First-principles data

Ni on Si's site in 3C-SiC (F-43m) (charge -1, 3 unpaired electrons, no free-carrier scattering, 1e20 defects/cm³) was studied in r2SCAN + T-matrix and Boltzmann transport (remark: this method missed its lab check on dopants that give free carriers; the defect's scattering is probably a little low; leaves out scattering by the defect's spin or reorientation; may not be converged in the phonon mesh), where its lattice thermal conductivity at 300 K (with only the defect's force-constant change) equals 353 W/(m K).